Calculated properties

Task: estimate the r2SCAN meta-GGA result for As$_{3}$La$_{2}$MgPd$_{4}$ (No. 115).
Answer: average La Bader charge 1.60 e, average Mg Bader charge 1.54 e, average Pd Bader charge -0.72 e and average As Bader charge -0.63 e